Calculated properties

TlOsOCl4 in C2/m, monoclinic by rVV10 → electronic DOS in a window of about ±0.2 eV centered on the Fermi energy 0.536 states/eV per atom
Mn2YSi2 in I4/mmm, tetragonal by PET-OMat-S (machine-learned potential) (remark: without LO-TO splitting) → highest-frequency Γ mode without LO–TO splitting 377 1/cm
ordered Ga0.5Al0.5Sb in I-42d, tetragonal by DFT (PBEsol) (remark: doubtful) → static dielectric constant 17
ZnHg2Sn2S5 in R3m, rhombohedral by hybrid DFT (HSE06) → calculated VBM–CBM gap 0.9 eV